Calculated properties

Compound & Space group & System & Theory & Remark & Result \\
\hline
Ga interstitial near the amorphous Al2O3/amorphous InGa3Zn2O8 interface & - & 1.8 Å deep in a-InGa3Zn2O8 from interface 1, 4 O bonded in charge state +3, 3 O + 1 Zn bonded in charge state +1 & TASK & one site in one model; a metastable level in HSE06; the glass itself may hold the carrier; includes a wider rearrangement of the stack; not converged with the cell's size; an unsure charge correction; its depth differs with its charge; the same calculation in HSE06 missed its lab check & +3/+2 CTL referenced to the VBM of amorphous InGa3Zn2O8 2.42 eV \\
surface-fluorinated monoclinic ZrO2(-111) (F coverage: 18.0 atoms/nm²) & - & ligand transfer F* + AlH(CH3)2 → H* + AlF(CH3)2, which hands H to a top Zr atom (originally bonded to 5 F and 3 O), cell area 1.33 nm² & transition-state theory on rev-vdW-DF2//r2SCAN+rVV10 & r2SCAN+rVV10 missed its lab check on barriers; a higher saddle may lie on the way; a lower path may exist; the products lie above the transition state; the saddle may be that of another motion; the starting site has a lower form; the surface is metastable, as it has a lower form & lg(k/s⁻¹) at 150 °C, reactant already adsorbed 4.5; lg(k/s⁻¹) at 250 °C, reactant already adsorbed 6.0; lg(k/s⁻¹) at 350 °C, reactant already adsorbed 7.0 \\
amorphous In-Ga-Zn-O (In:Ga:Zn = 1:4:1) & - & In atom (with a share of the trapped electrons; neighbours O at 2.07, 2.18, 2.34 and 2.47 Å; nearest metal Ga at 2.64 Å; 1.81 Å from the defect) at an O vacancy (charge 0; the missing O was bonded to 1 In, 1 Ga and 1 Zn; nearest metals Ga at 1.5 Å, In at 1.8 Å, Zn at 2.5 Å, Ga at 3.3 Å and Ga at 3.5 Å) & r2SCAN ΔSCF & not checked against measurements; a learned potential made the glass & In 3d chemical shift in binding energy, referenced to the average of all In sites in the defect-free film -0.49 eV \\
hexagonal vanadium silicide VSi2 & P6222 & He_{i} diffusion, highest-energy TS for 3D migration, He coordination: 1 V + 2 Si & r2SCAN & - & minimum He-V distance 1.62 Å; minimum He-Si distance 1.92 Å; d(He–nearest ideal Si site) 1.48 Å; jump length λ of the helium atom 2.38 Å \\
the gas-phase protolysis NiCp2 + CH3SH → Ni(CH3S)Cp + CpH & - & - & PW6B95-D3(BJ)//ωB97X-D3(BJ) & the same calculation in ωB97M-V missed its lab check on activation energies & ΔH‡(298 K) relative to separated reactants on the triplet surface 72.3 kJ mol⁻¹ \\
oxygen vacancy in amorphous indium–silicon oxide (In:Si atomic ratio 14:1) & - & site average & r2SCAN & a learned potential made the glass; not checked against measurements; the RPA puts such levels lower in energy; leaves out sites that trap nothing, so probably too deep for the whole film; some of its traps are shallow in r2SCAN, and may ionise in a larger cell & transition level ε(2+/0) measured down from the CBM -0.85 eV; E_CBM − ε(+2/0), with any energy-lowering hop made in each charge state -0.88 eV; (+2/0) level depth below E_C, both charge states fixed at one site -0.54 eV \\
diamond (110) (H-terminated apart from the reacting site) & - & reaction H(g) + CH3* → CH4(g) (abstraction by a radical) at a surface C atom, next to an H-covered C atom, in-plane cell area 1.07 nm² & RPBE//r2SCAN+rVV10 & not checked against measurements & adsorption energy before reaction (negative if bound) 0.05 eV; energy of the separated products relative to the separated reactants -2.48 eV; pre-desorption reaction energy, from separated reactants to adsorbed products -2.39 eV; energy needed to release the adsorbed product into the gas phase -0.09 eV \\
amorphous Hf41Si11N48 & - & - & r2SCAN & not checked against measurements; a learned potential made the glass & density 9.89 g/cm³; rough bulk modulus 170 GPa \\
Co(C10H8N2)(H2O)4²⁺ (aq) & - & octahedral, quartet, ligand bound by 2 ring N; ligand, in any protonation state: 2,2′-bipyridine & B3LYP-D4/C-PCM with 12 explicit outer waters & - & ⟨r(Co–N_ring)⟩ 2.120 Å; mean Co–O(water) bond distance 2.143 Å; H-bond count with outer waters (solute as donor) 8; n_HB accepted from outer-shell waters 2 \\
tetragonal SrTiO3(001) (TiO2 termination), clean at the outset, carrying 7.4 adsorbed HCl per nm² & - & removal of one surface atom as SrCl2(g), cell area 1.21 nm² & r2SCAN+rVV10 & not checked against measurements; a rebuilt layer, which a real surface needn't reach; an upper bound & ΔE_rem (minimum over sites found, any ligands supplied by the surface) 3.90 eV \\
H-terminated Ge(110) except at the reaction site & - & reaction BH2* + H* → BH* + H2(g) (elimination from an adsorbed fragment; the group's H leaves with the other site's H, and its B atom bonds to that site) at two bonded surface atoms (Ge-BH2 and Ge-H), surface supercell of 1.36 nm² & r2SCAN+rVV10 & other bonds change too & r(B-Ge), bond formed, in the product geometry 2.02 Å \\
gallium dangling bond back-bonded to three N atoms with an F atom added, near the interface of SiO2 on the polar faces of Al0.25Ga0.75N & - & within Al0.25Ga0.75N at 0.5 Å from interface 1, formed by SiO2 and the metal-polar (0001) surface of Al0.25Ga0.75N & r2SCAN & one site in one model; the site was built around H, so may be tight; a lower structure may be missing; the passivant doesn't stay bonded at the defect; the defect moves or rebonds away from this site; not checked against measurements & F passivation (binding) energy vs. interstitial F at 4.8 Å depth in Al0.25Ga0.75N, E_F − E_VBM = 0 in Al0.25Ga0.75N, positive if bound 4.11 eV \\
Hf0.5Zr0.5O2 (polar orthorhombic Pca2₁) doped with Tb on 6.25% of the cation sublattice and charge-balanced by vacancies on 1.56% of O sites & - & zero stress, one Hf15Zr15Tb2O63 special quasirandom structure (SQS) & r2SCAN & not checked against measurements & lattice parameter a 5.283 Å; lattice parameter b 5.069 Å; lattice constant c 5.109 Å \\
wurtzite AlN with In on 4.17% of the cation sites and Y on 4.17% of the cation sites & - & stress-free, one quasi-random Al44In2Y2N48 cell, uniform polarization reversal through the layered hexagonal structure & r2SCAN & not checked against measurements & activation barrier for ferroelectric switching 249.5 meV per formula unit; energy of the switched state relative to the initial state, with the dopant sites unchanged 2.4 meV per formula unit; ferroelectric polarization P_s along c, half of the total reversal 2P_s 129.6 μC/cm² \\
Mo2N & I41/amd & Os on Mo's site & RPBE on r2SCAN geometries & not checked against measurements; the host's order may not be its lowest; the perfect host can distort, which makes this less sure; may not be converged with the cell's size & dissolution energy of Os with elemental bulk Os and Mo as reference states 1.22 eV \\
gas-phase dissociative ionization e⁻ + SiCpF3 → SiF3⁺ + Cp + 2 e⁻ & - & - & CCSD(T)//ωB97X-D3(BJ) & not checked against measurements & 0 K thermochemical threshold energy 12.63 eV \\
hafnium zirconium oxide HfZrO4 & Pc & H–Si defect pair (H_{i}–Si_{Hf}), polar orthorhombic phase, Hf and Zr in alternate (001) planes, charge 0, spin 1/2, about C1 symmetry, nucleus: O with 1 H at 1.00 Å, 2 Zr at 2.17 to 2.29 Å and 1 Hf at 2.22 Å, 2.81 Å from the atom with the most spin & DD-PBE0 on HSE06 geometries & this charge is never the stable one & isotropic hyperfine parameter a for ¹⁷O -64.0 MHz; anisotropic ¹⁷O hyperfine coupling constant b (A∥ = a + 2b) -15.2 MHz; ¹⁷O C_Q -5.43 MHz; N↑ − N↓ in the atom's Voronoi cell 0.085 electrons \\
reaction CoCp(CO)2* → CoCp(CO)* + CO* on Si-terminated CoSi2(111) precovered with 8.1 Cl per nm² & - & A = 1.49 nm² & r2SCAN+rVV10//rev-vdW-DF2 & the same calculation in rev-vdW-DF2 missed its lab check on clean surfaces' barriers; the surface itself rearranges & activation energy from the adsorbed reactant 1.21 eV; transition-state energy referenced to the vapor-phase reactant 0.67 eV \\
substitutional Y on the Mo site next to Te vacancy in freestanding 2H-MoTe2 monolayer & - & - & dielectric-dependent range-separated hybrid r2SCAN & such values missed their lab check & transition level ε(+/0) measured from the VBM 0.16 eV; transition level ε(+/0) measured down from the CBM 1.74 eV; CTL (+1/0) w.r.t. vacuum -5.24 eV; transition level ε(0/-) measured from the VBM 0.90 eV; transition level ε(0/-) measured down from the CBM 1.00 eV; CTL (0/-1) w.r.t. vacuum -4.50 eV \\
initially bare 4H-SiC(11-20) after adsorption of 7.5 Br per nm² & - & removal of one surface atom as SiBr(g), cell area 1.07 nm² & r2SCAN+rVV10 & not checked against measurements; an upper bound & ΔE_rem (minimum over sites found, any ligands supplied by the surface) 4.49 eV \\
Al2SbAs & P-4m2 & interstitial Ru, an ordered alloy & r2SCAN+rVV10 with HSE06 band edges & a lower state may be missing; spin-orbit coupling matters here, and is left out; less sure for a partly filled d or f shell & transition level ε(+/0) measured from the VBM 0.88 eV; transition level ε(+/0) measured down from the CBM 0.45 eV \\
hydroxylated α-Al2O3(0001), with 15.3 bridging OH per nm² & - & band of the bend of OH bonded to two Al (the 3rd highest in wavenumber of 4 such; one mode per cell) at the reacting site after the step O-H* + Si(nPr)Cl3 → O-Si(nPr)Cl2* + HCl, 1.4 nm² cell & PBEsol & such values missed their lab check in r2SCAN+rVV10; the product may have lower forms & harmonic normal-mode frequency 821 cm⁻¹ \\
gas-phase abstraction Cu(P(CH3)3)(acac) + CH3 → Cu(P(CH2)(CH3)2)(acac) + CH4 & - & acac: acetylacetonate & r2SCAN-D4//ωB97X-D3(BJ) & the same calculation in ωB97M-V missed its lab check on activation energies & activation enthalpy ΔH‡ at 298 K for the doublet pathway from isolated reactants 31.8 kJ mol⁻¹ \\
fluorinated w-ZnO(10-10) (11.9 F/nm²) & - & ligand transfer F* + BFCl2 → Cl* + BF2Cl, which hands Cl to a top Zn atom (originally bonded to 4 F and 1 O), cell area 1.34 nm² & HSE06-D3(BJ)//r2SCAN+rVV10 & r2SCAN+rVV10 missed its lab check on barriers; a barrierless path may exist; the surface is metastable, as it has a lower form & activation energy E_a, referenced to the adsorbed state 0.06 eV; E_TS − E_separated reactants -1.03 eV; reverse barrier height referenced to the adsorbed products 1.11 eV; overall barrier height with desorption, max(E_j − E_i) for state j after state i 0.91 eV \\